Simulation summary

r2SCAN gives CuScW2O8 in C2/c a mass density of 7.35 g/cm^3, an energy above the lowest-energy combination of other phases of 1 meV per atom and an atomization energy per atom of 6.31 eV per atom.
r2SCAN+rVV10 predicts that Rb$_2$PdTe$_2$ (rubidium palladium telluride) in Immm, No. 71 has a mass density of 5.10 g/cm^3, an energy above the lowest-energy combination of other phases of -31 meV per atom and an atomization energy per atom of 3.14 eV per atom.
r2SCAN+rVV10 gives Ca$_2$TeSe in Pmmn, No. 59 a mass density of 4.13 g/cm^3, an energy above the lowest-energy combination of other phases of 23 meV per atom and an atomization energy per atom of 4.52 eV per atom.
r2SCAN+rVV10 gives Sc6S7 in R-3 a mass density of 3.33 g/cm^3, an energy above the lowest-energy combination of other phases of 81 meV per atom, an atomization energy per atom of 5.75 eV per atom and a DOS(E$_F$) of 0.39 per eV per atom.
r2SCAN+rVV10 gives ZnMnF$_6$ (zinc manganese fluoride) in R-3, No. 148 a mass density of 4.33 g/cm^3, an energy above the lowest-energy combination of other phases of -78 meV per atom and an atomization energy per atom of 4.00 eV per atom.
r2SCAN+rVV10 predicts that VCsTeO$_5$ in P2$_1$/c, No. 14 has a mass density of 4.60 g/cm^3, an energy above the lowest-energy combination of other phases of 28 meV per atom and an atomization energy per atom of 4.82 eV per atom.
r2SCAN predicts that KSc3Zr2S6 in R-3m has a mass density of 3.93 g/cm^3, an atomization energy per atom of 5.43 eV per atom and a DOS(E$_F$) of 0.597 per eV per atom.
r2SCAN predicts that Ni3Te in I4/mmm has a mass density of 7.70 g/cm^3, an energy above the lowest-energy combination of other phases of 52 meV per atom, an atomization energy per atom of 4.11 eV per atom and a DOS(E$_F$) of 1.11 per eV per atom.